At the r2SCAN+rVV10 level, one NH3 molecule in amorphous SiO2 (at one cell's lowest site, centred 2.22 Å from the nearest atom of the undisturbed glass, closest contact N to Si 2.02 Å, at rest) (remark: a learned potential made the glass) shows a highest harmonic vibrational wavenumber of the guest in the rigid glass of 3520 1/cm, a 2nd highest harmonic eigenfrequency of the guest with the glass immobilised of 3510 1/cm, an ω_harm of the guest (3rd highest mode, fixed host) of 3410 1/cm, a 4th highest guest harmonic frequency in the frozen-host approximation of 1630 1/cm, a 5th highest guest harmonic frequency in the frozen-host approximation of 1630 1/cm and a 6th highest guest harmonic frequency in the frozen-host approximation of 1300 1/cm.